According to DFT-r2SCAN, the (100) surface of CaPt3Si (I4mm) (8.0 Å film) has a work function of 4.08 eV.
At the DFT-r2SCAN level, a TaIr(1 0 0) slab (Pmma) (d_slab = 13.7 Å) shows a work function of 4.41 eV.
At the PBEsol+D3 level, a (010) thin film of AuAg4Sn (~9 Å thick, indexed on the ordered crystal's axes, outermost Sn replaced by Sb) shows a work function of 4.50 eV.
At the DFT-r2SCAN level, a Ba2Bi(1 0 0) slab (I4/mmm) (d_slab = 10.4 Å) shows a work function of 2.07 eV.